{"compound": "low-density amorphous structure of InGaZnO4 at 5.24 grams per cubic centimetre", "system": "O atom (bonded to 2 In and 1 Ga at 1.80 to 2.11 Å), undefected host, quenched structure no. 1", "method": "HSE06 on r2SCAN geometries", "remark": "such values missed their lab check; a learned potential made the glass", "C_Q(¹⁷O) [MHz]": 5.49}